{"compound": "MgO", "space_group": "Fm-3m", "system": "C on Mg's site", "method": "hybrid DFT (HSE06)", "transition level ε(+/2+) measured from the VBM [eV]": 3.07, "transition level ε(+/2+) measured down from the CBM [eV]": 3.47, "transition level ε(0/+) measured from the VBM [eV]": 4.02, "transition level ε(0/+) measured down from the CBM [eV]": 2.52, "transition level ε(2-/0) measured from the VBM [eV]": 4.81, "transition level ε(2-/0) measured down from the CBM [eV]": 1.73}
{"compound": "cotunnite-type CaF₂", "system": "S substitutional on F, Wyck. 4c, x/a = 0.48, y/b = 0.25, z/c = 0.84", "method": "r2SCAN with HSE06 band edges", "remark": "further charges may be stable", "number of unpaired spins in charge state +3": 0.00, "number of unpaired spins in charge state +2": 1, "number of unpaired spins in charge state +1": 0.00, "number of unpaired spins in charge state 0": 1, "number of unpaired spins in charge state -1": 0.00}
{"compound": "HfZrO₄", "space_group": "Pc, monoclinic", "system": "complex of a Sc substitutional on Hf and a La substitutional on Hf, alloy in an ordered configuration", "method": "hybrid DFT (HSE06)", "remark": "the host may rearrange around La_Hf–Sc_Hf(0)", "transition level ε(2-/0) measured from the VBM [eV]": 1.30, "transition level ε(2-/0) measured down from the CBM [eV]": 4.28}
{"compound": "Y2ZnO4", "space_group": "C2/m", "system": "(311) surface, ending in ZnO (out of Y2ZnO4) over Y2O3 (out of Y2ZnO4) and Y2ZnO4", "method": "DFT (r2SCAN)", "surface energy per unit area [J/m²]": 1.1}
{"compound": "Ag₂BeSnSe₄", "space_group": "I4̄2m, tetragonal", "system": "Cr substitutional on Sn", "method": "r2SCAN+rVV10 with HSE06 band edges", "remark": "further charges may be stable", "transition level ε(-/0) measured from the VBM [eV]": 0.64, "transition level ε(-/0) measured down from the CBM [eV]": 0.08}
{"compound": "La₆P₃SeS₂", "space_group": "C2/m, monoclinic", "system": "(0 0 1) facet, P-terminated, with La and Se beneath", "method": "r2SCAN+rVV10", "work function φ [eV]": 4.1}
{"compound": "Pd₅InSe", "space_group": "P4/mmm, tetragonal", "system": "(1 0 1) facet, Pd-terminated, with Pd and InSe beneath", "method": "DFT (r2SCAN)", "work function φ [eV]": 4.5}
{"compound": "CdGaAsS", "space_group": "R3m", "system": "Li on Cd's site", "method": "r2SCAN with HSE06 band edges", "remark": "further charges may be stable", "FWHM at 300 K of the luminescence from electron capture by a centre of charge 0 [eV]": 0.45}
{"compound": "LaNi", "space_group": "Cmcm, orthorhombic", "system": "(0 0 1) facet, LaNi-terminated, with LaNi beneath", "method": "DFT (r2SCAN)", "work function φ [eV]": 3.0}
{"compound": "InAl2P3", "space_group": "Cc", "system": "interstitial Al", "method": "hybrid DFT (HSE06)", "remark": "further charges may be stable", "transition level ε(2+/3+) measured from the VBM [eV]": 1.18, "transition level ε(2+/3+) measured down from the CBM [eV]": 1.14, "transition level ε(+/2+) measured from the VBM [eV]": 1.55, "transition level ε(+/2+) measured down from the CBM [eV]": 0.77, "transition level ε(0/+) measured from the VBM [eV]": 2.28, "transition level ε(0/+) measured down from the CBM [eV]": 0.04}
{"compound": "HgCd₃Te₄", "space_group": "P4̄3m, cubic", "system": "(2 1 0) facet, terminated by a half layer of Cd, with a half layer of Te, Cd (out of HgCd) and 2 Te beneath, from the bulk band edges", "method": "hybrid DFT (HSE06)", "electron affinity (EA) [eV]": 4.2}
{"compound": "C₇H₇NO₅U", "space_group": "P1̄, triclinic", "system": "(0 0 1) facet, terminated by 2 H, with H beneath", "method": "r2SCAN+rVV10", "displacement of surface hydrogen atoms away from the middle of the slab [Å]": -0.04}
{"compound": "Mg3ZnS4", "space_group": "P-43m", "system": "N on S's site", "method": "hybrid DFT (HSE06)", "transition level ε(2+/3+) measured from the VBM [eV]": 0.46, "transition level ε(2+/3+) measured down from the CBM [eV]": 3.64, "transition level ε(-/0) measured from the VBM [eV]": 1.10, "transition level ε(-/0) measured down from the CBM [eV]": 3.00}
{"compound": "CsGaTe₂", "space_group": "C2/c, monoclinic", "system": "(1 1 0) facet, GaTe₂-terminated, with CsTe beneath", "method": "r2SCAN+rVV10", "surface energy per unit area [J/m²]": 0.3}
{"compound": "Zn₂GaPN₄", "space_group": "I4̄, tetragonal", "system": "(0 0 1) facet, terminated by a half layer of N, with ZnGa beneath", "method": "DFT (r2SCAN)", "work function φ [eV]": 4.5}
{"compound": "CoInTiS₃", "space_group": "P2₁/m, monoclinic", "system": "(0 0 1) facet, S-terminated, with TiS beneath", "method": "DFT (r2SCAN)", "surface energy per unit area [J/m²]": 0.3}
{"compound": "LuIr₃B₂", "space_group": "P6/mmm, hexagonal", "system": "(101̄0) facet, LuIr-terminated, with B beneath and, on the other side, B-terminated, with 2 Ir beneath", "method": "DFT (r2SCAN)", "average surface energy [J/m²]": 2.26, "average isotropic surface stress (positive = tensile) [N/m]": 1.2}
{"compound": "4H-SiC", "space_group": "P6₃mc, hexagonal", "system": "Sn substitutional on C, on the 2b lattice site, (x, y, z) = (1/3, 2/3, 0.44)", "method": "r2SCAN with HSE06 band edges", "number of unpaired spins in charge state +1": 1, "number of unpaired spins in charge state 0": 0.00}
{"compound": "W₅Mo", "space_group": "Cmmm, orthorhombic", "system": "(0 2 1) facet, W-terminated, with W, W, W and W beneath", "method": "DFT (r2SCAN)", "work function φ [eV]": 4.0}
{"compound": "monoclinic InTaO₄", "system": "Cl substitutional on O, Wyckoff position 4g (0.24, 0.12, 0.6)", "method": "r2SCAN with HSE06 band edges", "transition level ε(0/+) measured from the VBM [eV]": 4.52, "transition level ε(0/+) measured down from the CBM [eV]": 0.78}
{"compound": "Mg₂CdZnSe₄", "space_group": "I4̄2m, tetragonal", "system": "(0 0 1) facet, terminated by a half layer of Mg, with 2 Se beneath, from the bulk band edges", "method": "r2SCAN+rVV10", "electron affinity (EA) [eV]": 5.2}
{"compound": "Al₂Ge₂O₇", "space_group": "C2/c, monoclinic", "system": "(0 0 1) facet, Al-terminated, with 2 O beneath, from the bulk band edges", "method": "hybrid DFT (HSE06)", "electron affinity (EA) [eV]": 2.4}
{"compound": "alpha-Bi₂Te₃", "system": "I substitutional on Te, 6c site (0, 0, 0.21), most favorable growth conditions for this defect", "method": "r2SCAN+rVV10 with HSE06 band edges", "remark": "further charges may be stable", "E_form (E_F at midgap) [eV]": 0.41}
{"compound": "Th₇Ru₃", "space_group": "P6₃mc, hexagonal", "system": "ruthenium–thorium anti-site defect pair, charge: 0", "method": "DFT (r2SCAN)", "formation energy of a close antisite pair [eV]": 3.68}
{"compound": "ThNF", "space_group": "R3̄m, rhombohedral", "system": "Y substitutional on Th, optimal growth conditions for forming the defect", "method": "r2SCAN with HSE06 band edges", "charge-state 0 formation energy (E_F at the VB maximum) [eV]": 2.02, "charge-state -1 formation energy (E_F at the VB maximum) [eV]": 2.06}
{"compound": "o'-P₂O₅", "space_group": "Pnma, orthorhombic", "system": "Cu at an interstitial site, optimal growth conditions for forming the defect", "method": "r2SCAN+rVV10 with HSE06 band edges", "remark": "further charges may be stable", "charge-state +3 formation energy (E_F at the VB maximum) [eV]": -3.32, "charge-state +2 formation energy (E_F at the VB maximum) [eV]": -3.82, "charge-state +1 formation energy (E_F at the VB maximum) [eV]": -1.93, "charge-state 0 formation energy (E_F at the VB maximum) [eV]": 3.60, "charge-state -1 formation energy (E_F at the VB maximum) [eV]": 7.92}
{"compound": "Y₂Si₂O₇", "space_group": "P2₁/m, monoclinic", "system": "(1 0 3) facet, SiO₂-terminated, with Y₂O₃ beneath, from the bulk band edges", "method": "hybrid DFT (HSE06)", "valence band maximum below the vacuum level [eV]": 7.5}
{"compound": "anatase (TiO₂)", "system": "complex of an Y substitutional on Ti and a Mg substitutional on Ti", "method": "hybrid DFT (HSE06)", "magnetic moment (q = -1) [μB]": 0, "magnetic moment (q = -3) [μB]": 0}
{"compound": "V₂O₅", "space_group": "C2/m, monoclinic", "system": "H at an interstitial site", "method": "hybrid DFT (HSE06)", "transition level ε(0/+) measured from the VBM [eV]": 2.36, "transition level ε(0/+) measured down from the CBM [eV]": 0.78}
{"compound": "brannerite-type ZnV₂O₆", "space_group": "C2/m, monoclinic", "system": "vanadium self-interstitial", "method": "DD-RSH-CAM", "remark": "further charges may be stable", "transition level ε(4+/5+) measured from the VBM [eV]": 1.54, "transition level ε(4+/5+) measured down from the CBM [eV]": 3.67, "transition level ε(2+/4+) measured from the VBM [eV]": 1.74, "transition level ε(2+/4+) measured down from the CBM [eV]": 3.46, "transition level ε(+/2+) measured from the VBM [eV]": 3.27, "transition level ε(+/2+) measured down from the CBM [eV]": 1.93}
{"compound": "BaW₂TeO₉", "space_group": "P2₁, monoclinic", "system": "K substitutional on Ba", "method": "r2SCAN with HSE06 band edges", "number of unpaired spins in charge state +1": 0.00, "number of unpaired spins in charge state 0": 1, "number of unpaired spins in charge state -1": 0.00}
{"compound": "Zn₀.₂Mg₁.₈PN₃", "space_group": "Cmc2₁, orthorhombic", "system": "disordered solid solution", "method": "DFT (r2SCAN)", "avg. NN spacing (Zn–N) [Å]": 2.06, "avg. NN spacing (Mg–N) [Å]": 2.09}